Computed values

Task: estimate the PBEsol result for rhombohedral ordered ZrAs$_{0.5}$P$_{0.5}$ in R3m, No. 160.
Answer: mean density of states in a window of roughly ±0.2 eV centred on E$_F$ 0.187 states/eV per atom, mean Fermi velocity ⟨v$_F$⟩ 3.466 10⁵ m/s, Voigt–Reuss–Hill shear modulus 81.56 GPa, Young's modulus (Voigt–Reuss–Hill average) 204.4 GPa, elastic stiffness coefficient c$_{11}$ 217.5 GPa and elastic stiffness coefficient c$_{12}$ 80.14 GPa

Task: estimate the r2SCAN result for MgZn5S4Se2 in P3m1 (-2% biaxial strain in the (0001) plane).
Answer: atomic volume 20.5 Å3/atom